First-principles data

* kyawthuite (bismuth antimonate) [C2/c]: r2SCAN minimum Sb–O interatomic distance 1.97 angstrom, minimum Bi–O interatomic distance 2.15 angstrom
* monoclinic NiAu2F8 [P2_1/c]: r²SCAN+U minimum Au–F interatomic distance 1.90 angstrom, minimum Ni–F interatomic distance 1.99 angstrom
* triclinic Ba3(VO)2(PO4)4 [P-1], K at the Ba position, crystallographic site 2i, (x, y, z) = (0.42, 0.79, 0.41): r²SCAN with HSE06 band edges (remark: further charges may be stable) acceptor ionization energy (0/-) 1.18 eV, Ec − ε(0/-) 2.04 eV
* Zn(N3)2 [P21/c], P on N's site, site 4e at 0.41 0.57 0.82: r²SCAN+rVV10 with HSE06 band edges ε(+/0) − Ev 1.35 eV, donor ionization energy (+/0) 3.56 eV, acceptor ionization energy (0/-) 2.67 eV, Ec − ε(0/-) 2.23 eV, ε(-/2-) − Ev 3.66 eV, Ec − ε(-/2-) 1.25 eV